DFT results

With HSE06, we obtain for a C atom (bonded to 1 C at 1.69 Å and 3 Si at 1.91 to 1.96 Å; bonded to the added C; 6.4 Å into the 4H-SiC from the interface at the Si face (0001) of 4H-SiC) at C on Si's site (charge 0; 5.8 Å into the 4H-SiC from the interface at the Si face (0001) of 4H-SiC) in a stack of SiO2/4H-SiC (polar faces) (remark: one small model of the interface) a net charge on C from ground-state IAO population analysis of -0.78 e.